DFT results

## La2Te3 (lanthanum sesquitelluride) [R-3c, No. 167]
r2SCAN+rVV10 results
total magnetic moment per atom: 0.00 μ_B/atom

## V2F5 [C2, No. 5]
r2SCAN+U+rVV10 results
remark: the magnetic order is undecided
total magnetic moment per atom: 0.71 μ_B/atom

## K3Cu3AlF12 [R-3m]
r²SCAN results
total magnetic moment per atom: 0.00 μ_B/atom

## CaFeF6 [P-1, No. 2]
r2SCAN+U results
remark: the magnetic order is undecided
total magnetic moment per atom: 0.00 μ_B/atom

## ZrRe2Si6 [I4/mmm, No. 139]
r²SCAN results
total magnetic moment per atom: 0.00 μ_B/atom

## RbNbO3 (rubidium niobate) [R3m, No. 160]
r2SCAN+U results
total magnetic moment per atom: 0.00 μ_B/atom

## CsRbO [Imma]
r²SCAN results
total magnetic moment per atom: 0.00 μ_B/atom

## GaBN2 [Pna21, No. 33]
PBE results
total magnetic moment per atom: 0.00 μ_B/atom

## CsCuF4 [P4/mbm, No. 127]
r²SCAN results
total magnetic moment per atom: 0.00 μ_B/atom

## Ag2Se (silver(I) selenide) [P-4m2, No. 115]
PBE results
total magnetic moment per atom: 0.00 μ_B/atom

## LiBe2(BO3)F2 [P321]
r²SCAN results
total magnetic moment per atom: 0.00 μ_B/atom

## BeGeF4 [P21/m]
HSE06+D3 results
total magnetic moment per atom: 0.00 μ_B/atom